An ultrathin sheet of Ga₂NiS₄ (P-3m1, trigonal) (2L) was studied in r2SCAN+D3(BJ) (remark: not the ground state), where its ionization energy equals 4.85 eV.

The (100) surface of rutile SnO2 (P42/mnm) (12.0 Å film) was studied in PBE+D3(BJ), where its ionization energy equals 7.98 eV. Experiment gives SnO2 (P42/mnm) an ionisation energy of 7.9 eV.